DFT results

Calculations on [Ti(NO2)(OH)3(H2O)](aq) (distorted octahedral, singlet, ligand bound by 2 O; ligand, in any protonation state: nitrite) with ωB97M-V/SMD//B3LYP-D4 with no outer waters yield a lowest Wiberg bond order from Ti to the ligand's O of 0.25, a highest Wiberg bond order from Ti to the ligand's O of 0.30, a lowest Wiberg bond order from Ti to hydroxide of 0.97, a highest Wiberg bond order from Ti to hydroxide of 1.08 and a Wiberg bond order from Ti to water of 0.27.